DFT results

NbTiMoCo in P4mm was studied in DFT (LDA), where its DOS within ~0.4 eV of EF equals 0.926 states/eV per atom.